DFT results

* Na2Te2AsPO10 (space group P1): r²SCAN-L median photon energy of the optical transitions 7.909 eV
* La₂Bi₂O₄I₃Br (space group No. 107): r²SCAN+D3(BJ) median photon energy of the optical transitions 6.066 eV, mixing enthalpy with respect to P4mm LaBiO₂I₂ and P4mm LaBiO₂Br₂ 12.85 meV/atom
* Mg₄CdHg₅S₂Se₈ (space group No. 6): DFT-HSE06 median photon energy of the optical transitions 5.397 eV
* Ca₄Cd₂AsPSb₂ (space group No. 8): DFT-HSE06 median photon energy of the optical transitions 3.803 eV
* Ca₃SbBr₃ (space group No. 221): DFT-HSE06 median photon energy of the optical transitions 6.299 eV
* RhBiS (rhodium bismuth sulfide) (space group No. 198): DFT-r2SCAN median photon energy of the optical transitions 2.146 eV
* In₂AlPSb₂ (space group No. 6): DFT-r2SCAN median photon energy of the optical transitions 3.672 eV
* Au₂SiO₃ (space group No. 9): DFT-HSE06 median photon energy of the optical transitions 7.618 eV